Simulation summary

- low-density amorphous structure of InGaZnO₄ at 5.53 grams per cubic centimetre, O atom (bonded to 2 In and 1 Ga at 1.81 to 2.11 Å), undefected host, quenched structure no. 3: HSE06 on r2SCAN geometries (remark: such values missed their lab check; a learned potential made the glass) quadrupole coupling C_Q of ¹⁷O 3.80 MHz
- an isolated pair of neutral O and Ar atoms, lowest electronic state found, the interaction energy over the bare nuclei's repulsion: scalar-relativistic r2SCAN (remark: not checked against measurements) screening function (0.1 Å apart) 0.515, screening function (0.125 Å apart) 0.452, screening function (0.15 Å apart) 0.401, screening function (0.2 Å apart) 0.318, screening function (0.25 Å apart) 0.251, screening function (0.3 Å apart) 0.200
- reaction HMe-amd* → Me-amd* + H* on Rh(111), HMe-amd: N,N'-dimethylacetamidine, Me-amd: N,N'-dimethylacetamidinate: r2SCAN+rVV10//rev-vdW-DF2 (remark: not checked against measurements; the slab's lower magnetic state isn't used) reaction energy (each species adsorbed separately) -0.07 eV
- β-Si₃N₄(0001) with a mixed termination of 6.0 NH₂ nm⁻² and 6.0 NH nm⁻², etch step (*N)2(*NH)Si(CF3) + HCl(g) → (*N)2(*NH)SiCl + CHF3(g) (HCl replacing CF3), 1.50 nm² surface cell: HSE06-D3(BJ)//r2SCAN+rVV10 with a ωB97M-V cluster correction (remark: r2SCAN+rVV10 missed its lab check on barriers) activation barrier (from the adsorbed state) 2.45 eV, transition-state energy (relative to the separated reactants) 2.24 eV, reverse barrier (from the adsorbed products) 3.86 eV
- two-atom system of uncharged Li and Cr in free space, lowest state found, referenced to the free atoms: scalar-relativistic Hartree-Fock (remark: not checked against measurements) interaction energy (0.3 Å apart) 704.6 eV, interaction energy (0.35 Å apart) 481.4 eV, interaction energy (0.4 Å apart) 340.7 eV, interaction energy (0.45 Å apart) 249.3 eV, interaction energy (0.5 Å apart) 188.1 eV, interaction energy (0.6 Å apart) 114.5 eV
- electron-impact ion-pair formation from gas-phase Al(CF₃)₃ yielding rearranged Al(CF₃)₂⁺ and the CF₃⁻ anion: r2SCAN-D4//ωB97X-D3(BJ) (remark: not checked against measurements) thermochemical threshold energy at 0 K 6.65 eV
- Si migration in bulk fcc Al: DFT-PBEsol (remark: the same calculation in r2SCAN missed its lab check) migration barrier of the pair of substitutional Si and a vacancy on Al sites 0.57 eV
- porous methylated silica glass (SiCOH) containing two CH3 groups per three Si (modeled by Si₂₇C₁₈O₄₅H₅₄), reaction Si-O + H2 → Si-H + H-O of one molecule with one Si-O bond, averaged over 3 representative bonds: r2SCAN on r2SCAN+rVV10 geometries (remark: the same calculation in r2SCAN+rVV10 missed its lab check on reaction energies; the glass is a bond-switching model) reaction energy (from the free gas and the empty glass, negative if favourable) 1.31 eV
- the aqueous cleavage of the Hf-O bond of Hf(OH)3-OAl(OH)2(H2O) (a cluster model of doped or mixed HfO2) by H2O2 (keeping its O-O bond), 3 further explicit waters, etchant at 1 mol/L, a path on which the metal first binds the new group: ωB97M-V/SMD//B3LYP-D4 (remark: this method missed its lab check; the metal has fewer neighbors than in many solids, so may react far more easily than its film; the metal may hold too few waters; ωB97M-V's barriers on metals are below measured ones; forms with a further bridge, which can be much lower, were left out) gas-phase electronic part of the Gibbs energy barrier at 25 °C 74.0 kJ/mol, continuum solvation part of the Gibbs energy barrier at 25 °C -13.3 kJ/mol, zero-point part of the Gibbs energy barrier at 25 °C -7.8 kJ/mol, thermal enthalpy part of the Gibbs energy barrier at 25 °C -0.3 kJ/mol, entropic (-TΔS) part of the Gibbs energy barrier at 25 °C -2.2 kJ/mol
- gas-phase dissociative ionization e⁻ + AlCl(NEtMe) → Al(NEtMe) + Cl⁺ + 2 e⁻: B2GP-PLYP-D3(BJ)//ωB97X-D3(BJ) (remark: not checked against measurements) thermochemical threshold energy at 0 K 16.22 eV
- bilayer of WSSe (S-W-Se from the bottom) on WSe2 sliding from AbA BaB to AbA CbC stacking, bottom-up stacking notation, uppercase anions, strained into a commensurate 1×1 cell: DFT (LDA) (remark: not checked against measurements; the LDA lacks long-range dispersion) interlayer binding energy (in AbA BaB stacking) 13.21 meV/Å²
- 2H-MoS2 (space group P63/mmc), Y on Mo's site: r2SCAN+rVV10 with HSE06 band edges (remark: the carriers may be the host's own; this method missed its lab check on levels) zero phonon line (electron capture at charge 0) 1.31 eV, relaxation energy (electron capture at charge 0) 0.02 eV, emission width at 300 K (electron capture at charge 0) 0.07 eV
- SiO₂ on (001) silicon (model 3), added F atom (bonded to 1 Si at 1.61 Å; 0.1 Å into the Si from the interface) at a Si dangling bond (backed by three Si, a centre of the Pb family) with added F (charge 0; 0.5 Å into the Si from the interface) in a stack: HSE06 ΔSCF (remark: atoms' shifts narrowly missed their lab check; one small model of the interface) core-level F 1s binding energy (from the valence band maximum of Si, calibrated to one measured line) 684.90 eV
- MoO2Cl2 adsorbed on fluorinated rutile TiO2(110), with 5.2 terminal F and 5.2 bridging F per nm², coverage 0.87 per nm², intact: ωB97M-V//r2SCAN+rVV10 (remark: not checked against measurements; depends on the slab's thickness; the surface is metastable, as it has a lower form) adsorption energy (negative if bound) -0.45 eV
- 3-atom Mo cluster on TiN(111), with a full layer of O in the places of the next N, and H on one O in three, best structure from the search, no reaction with the substrate: DFT-PBEsol (remark: the same calculation in r2SCAN+rVV10 missed its lab check; rests on an intact structure that is metastable against reacting with the surface; an idealized termination; the flat form isn't level) binding energy per atom against isolated adatoms (positive if bound) 1.01 eV, energy to detach one atom as an isolated adatom 1.69 eV, energy per atom relative to the bulk metal 3.54 eV, binding energy per atom against free atoms (positive if bound) 3.58 eV
- SiClF₂* dissociation into SiClF* and F* on the Si-terminated C49-TiSi₂(021) surface (a < c < b): harmonic transition-state theory on r2SCAN+rVV10//rev-vdW-DF2 (remark: the same calculation in rev-vdW-DF2 missed its lab check on barriers) log10 of the forward rate constant in s⁻¹ (200 °C) 4.2, log10 of the forward rate constant in s⁻¹ (300 °C) 5.7, log10 of the forward rate constant in s⁻¹ (400 °C) 6.7, log10 of the backward rate constant in s⁻¹ (300 °C, per site at unit coverages) 5.7